Calculated properties

MgPd$_{6}$Cu$_{2}$ (space group P4$_{2}$/mnm, tetragonal) | DFT (r2SCAN) | energy of formation: -0.25 eV per atom
Rb2PaSi3O9 (space group P63/m) | DFT (r2SCAN) | energy of formation: -3.06 eV per atom
Y2MgCu9 (space group R-3m) | DFT (r2SCAN) | energy of formation: -0.12 eV per atom
C$_{4}$H$_{4}$BrCuO$_{4}$PS (space group P2$_{1}$/c, monoclinic) | r²SCAN+rVV10 | energy of formation: -0.65 eV per atom
YNpBr$_{6}$ (space group C2, monoclinic) | r²SCAN+rVV10 | energy of formation: -1.99 eV per atom
C12H11BrO4S (space group P-1) | r²SCAN+rVV10 | energy of formation: -0.24 eV per atom
KTlCu$_{2}$F$_{6}$ (space group Fm$\bar{3}$m, cubic) | DFT (r2SCAN) | energy of formation: -2.12 eV per atom
Mg3Rh2Ga7 (space group C2/c) | DFT (r2SCAN) | energy of formation: -0.43 eV per atom
AgMn$_{2}$InSe$_{4}$ (space group I$\bar{4}$2m, tetragonal) | r²SCAN+rVV10 | energy of formation: -0.70 eV per atom
CaCuNiF6 (space group P42nm) | r²SCAN+U | energy of formation: -2.74 eV per atom
Y$_{3}$Ir$_{2}$Pd (space group Cmmm, orthorhombic) | DFT (r2SCAN) | energy of formation: -0.90 eV per atom
In$_{6}$SnBi$_{2}$ (space group C2/m, monoclinic) | r²SCAN+rVV10 | energy of formation: 0.03 eV per atom
C$_{15}$H$_{5}$BBr$_{2}$Cl$_{4}$F$_{2}$N$_{2}$O (space group P$\bar{1}$, triclinic) | r²SCAN+rVV10 | energy of formation: -0.29 eV per atom
Ti$_{4}$NiInN$_{2}$ (space group P$\bar{6}$m2, hexagonal) | DFT (r2SCAN) | energy of formation: -1.12 eV per atom
CaMnGe$_{2}$O$_{7}$ (space group C2, monoclinic) | r²SCAN+U | energy of formation: -2.15 eV per atom
SrYb$_{2}$SbBr$_{3}$ (space group P4/mmm, tetragonal) | r²SCAN+rVV10 | energy of formation: -1.86 eV per atom
Tl$_{3}$Cu$_{2}$PdBr$_{8}$ (space group P$\bar{3}$m1, trigonal) | r²SCAN+U+rVV10 | energy of formation: -0.61 eV per atom
V2CrRh (space group P4/mmm) | DFT (r2SCAN) | energy of formation: -0.24 eV per atom
Sr4ZnSi3 (space group Pmm2) | DFT (r2SCAN) | energy of formation: -0.45 eV per atom
Y$_{3}$Ir$_{2}$PdIn$_{3}$ (space group P$\bar{6}$2m, hexagonal) | DFT (r2SCAN) | energy of formation: -0.84 eV per atom
CsPb2CeCl8 (space group P2/m) | r²SCAN+U | energy of formation: -1.92 eV per atom
K$_{3}$Yb(SO$_{4}$)$_{3}$ (space group Cc, monoclinic) | DFT (r2SCAN) | energy of formation: -2.12 eV per atom
Cu3Cr4O12 (space group Im-3) | r²SCAN+U | energy of formation: -1.49 eV per atom
Y$_{8}$CuAg$_{2}$ (space group C2/m, monoclinic) | DFT (r2SCAN) | energy of formation: -0.12 eV per atom
Sc$_{2}$MgSi$_{2}$ (space group P4/mbm, tetragonal) | DFT (r2SCAN) | energy of formation: -0.71 eV per atom
Ba$_{6}$Sb$_{2}$PS (space group P2$_{1}$/c, monoclinic) | r²SCAN+rVV10 | energy of formation: -1.43 eV per atom
PaPt$_{5}$ (space group F$\bar{4}$3m, cubic) | DFT (r2SCAN) | energy of formation: -0.81 eV per atom
FeNi (space group P4/nmm) | DFT (r2SCAN) | energy of formation: -0.03 eV per atom
Rb$_{3}$AcPu$_{2}$Te$_{6}$ (space group C2/m, monoclinic) | r²SCAN+rVV10 | energy of formation: -1.55 eV per atom
Ca$_{3}$Pd$_{2}$Au (space group P4/mmm, tetragonal) | DFT (r2SCAN) | energy of formation: -0.72 eV per atom
NiMnPdS$_{4}$ (space group Imma, orthorhombic) | DFT (r2SCAN) | energy of formation: -0.56 eV per atom
Ni$_{6}$PdPt (space group P4/mmm, tetragonal) | DFT (r2SCAN) | energy of formation: -0.03 eV per atom